Simulation summary

CuAlSeS (space group #9)
functional: r2SCAN
remark: signs depend on the cell's orientation
linear EO (Pockels) coefficient r$_{53}$: 0.44 pm/V
linear EO (Pockels) coefficient r$_{51}$: 0.42 pm/V
linear EO (Pockels) coefficient r$_{42}$: -0.40 pm/V
linear EO (Pockels) coefficient r$_{62}$: 0.31 pm/V
linear EO (Pockels) coefficient r$_{13}$: 0.28 pm/V
linear EO (Pockels) coefficient r$_{23}$: -0.26 pm/V

MgBe$_2$Te$_3$ (space group #9)
functional: r2SCAN and r2SCAN+rVV10
remark: signs depend on the cell's orientation
linear EO (Pockels) coefficient r$_{23}$: -0.31 pm/V
linear EO (Pockels) coefficient r$_{62}$: 0.29 pm/V
linear EO (Pockels) coefficient r$_{21}$: 0.27 pm/V
linear EO (Pockels) coefficient r$_{13}$: -0.25 pm/V
linear EO (Pockels) coefficient r$_{11}$: -0.25 pm/V
linear EO (Pockels) coefficient r$_{51}$: -0.22 pm/V

ordered Ga$_{0.75}$Al$_{0.25}$N (space group #8)
functional: r2SCAN
remark: signs depend on the cell's orientation
linear EO (Pockels) coefficient r$_{33}$: -0.25 pm/V

MgAl$_2$Se$_4$ (space group #121)
functional: r2SCAN and r2SCAN+rVV10
remark: signs depend on the cell's orientation
linear EO (Pockels) coefficient r$_{63}$: 0.81 pm/V
linear EO (Pockels) coefficient r$_{41}$: 0.74 pm/V

CuAl3P2Se2 (space group P-4m2)
functional: r2SCAN
remark: signs depend on the cell's orientation
linear EO (Pockels) coefficient r$_{51}$: -0.39 pm/V
linear EO (Pockels) coefficient r$_{13}$: -0.07 pm/V

Be$_2$PN$_3$ (space group #36)
functional: r2SCAN
remark: signs depend on the cell's orientation
linear EO (Pockels) coefficient r$_{13}$: 0.19 pm/V
linear EO (Pockels) coefficient r$_{51}$: 0.18 pm/V
linear EO (Pockels) coefficient r$_{42}$: 0.13 pm/V
linear EO (Pockels) coefficient r$_{23}$: 0.13 pm/V

SiNF (space group Pmn21)
functional: r2SCAN and r2SCAN+rVV10
remark: signs depend on the cell's orientation
linear EO (Pockels) coefficient r$_{33}$: -0.54 pm/V

AlGeP (space group #156)
functional: r2SCAN
remark: signs depend on the cell's orientation
linear EO (Pockels) coefficient r$_{22}$: 0.01 pm/V